{"compound": "Mg2CaN2", "space_group": "#164", "method": "SevenNet-l3i5+D3(BJ) (machine-learned potential)", "shear modulus (Hill average) [GPa]": 75.47, "Young's modulus (Hill average) [GPa]": 185.6, "elastic constant C11 [GPa]": 220.0, "elastic constant C12 [GPa]": 74.86, "elastic constant C13 [GPa]": 60.44, "elastic constant C33 [GPa]": 200.0}